| Compound | System | Functional | Remark | Result |
|---|---|---|---|---|
| acetic acid adsorbed on amorphous SiO2 with 4.1 OH per nm² | coverage 0.69 per nm², intact | r2SCAN+rVV10 | this method missed its lab check; one small patch, and a learned potential made the glass; the surface is metastable, as it has a lower form | adsorption energy (negative if bound) -1.10 eV |
| amorphous 1:1:2 indium-gallium-zinc oxide | In atom (with a share of the trapped electrons; neighbours O at 2.20, 2.24, 2.27 and 2.33 Å; nearest metal Zn at 2.77 Å; 1.72 Å from the defect) at an O vacancy (charge 0; the missing O was bonded to 2 In and 2 Zn; nearest metals Zn at 1.7 Å, In at 1.7 Å, In at 2.3 Å, Zn at 3.0 Å and Ga at 3.5 Å) | r²SCAN | not checked against measurements; a learned potential made the glass; the structure isn't a minimum in HSE06; with the core hole its sign may differ | initial-state contribution to the In 1s binding energy shift from the average over In atoms in the defect-free film 0.43 eV; defect-induced initial-state shift in the In 1s binding energy of the same atom 0.10 eV |
| interstitial O2 in a-InGaZnO with In:Ga:Zn = 10:1:1 | charge -2, as a peroxide ion, with O bonded to In at 2.18 Å, In at 2.18 Å, Zn at 2.31 Å, and O bonded to Zn at 1.98 Å, In at 2.08 Å | r²SCAN | a learned potential made the glass; in a larger cell the conduction band may take its electrons | length of the O-O bond 1.456 angstrom; harmonic wavenumber of the highest localised defect vibration (host immobilised) 909 cm^-1; mean Bader charge on those oxygen atoms -0.69 e |
| interstitial Zn atom in normal-density a-SiO2 generated by bond switching | mean over cells' lowest sites | r²SCAN | not checked against measurements; the glass is a bond-switching model | (1+/2+) thermodynamic transition level above the valence band edge 2.40 eV; (0/1+) thermodynamic transition level above the valence band edge 2.47 eV |